r2SCAN gives SrMg3Ga2 (C2/m) (remark: −0.63 eV and −0.72 eV on other faces) a r2SCAN adsorption energy of Cl relative to that of OH of -0.931 eV.